Q: What does PBEsol ΔSCF on r2SCAN+rVV10 geometries give for a surface Co atom (bonded to 9 Co, and to S of the adsorbate; 0.1 Å above the adsorbate-free surface's top heavy atom) beside intact adsorbed thiophene on bare Co(0001) (coverage 1.19 per nm²) (remark: its lab check passed, but had no case like this; its calibration, in a metal, may not carry over; at best metastable, as a reacted form is lower; about the mean of a spin-split line)?
A: The core-level Co 2p3/2 binding energy (from the Fermi level, calibrated to one measured line) is 778.24 eV.